Calculated properties

At the r2SCAN level, ThRb2F6 (space group No. 189) shows a crystal density of 5.50 g/cm³, a decomposition energy ΔE<sub>d</sub> (compound minus competing phases) of -25 meV/atom and an atomization energy per atom of 5.29 eV atom⁻¹.